Simulation summary

PBEsol gives Ta6AlSiC4 [P-6m2, No. 187] a density of electronic states g(E) within roughly 0.4 eV on either side of the Fermi level of 0.319 states/eV per atom.
PBEsol gives a sheet of Mo2Te3Se a density of electronic states g(E) within roughly 0.4 eV on either side of the Fermi level of 0.281 states/eV per atom and an alloy formation energy referenced to the corresponding MoTe2 and MoSe2 sheets of -18.99 meV per atom.
PBEsol predicts that the (10-10) surface of cesium carbide (CsC8) [P6/mmm, No. 191] (t_film = 17.2 Å) has a γ_surf of 2.60 J/m^2.
PBE+D3(BJ) gives In3GaTeSe3 [Cm] an average nearest-neighbor distance around In (CN = 4) of 2.697 Å.
PBE predicts that hafnium titanium oxide (HfTiO4) [I4_1/amd, No. 141] has a mean atomic volume of 10.3 Å³ per atom.
rev-vdW-DF2 predicts that the (11-20) surface of intermetallic RuIr [R-3m, No. 166] (t_film = 8.0 Å) (remark: doubtful) has a density of electronic states g(E) within roughly 0.2 eV on either side of the Fermi level of 1.270 states/eV per atom.
PBE gives a two-dimensional crystal of HfNI [R-3m, No. 166] (2 layers thick) a conduction band minimum below the vacuum level of 4.03 eV.
PBE+D3(BJ) gives the (100) surface of orthorhombic ZnGeN2 [Pna21] (8.3 Å film) a computed minimum direct band gap of 1.184 eV. Measurements on bulk ZnGeN2 (orthorhombic, Pna21) find a band gap of 3.3 eV.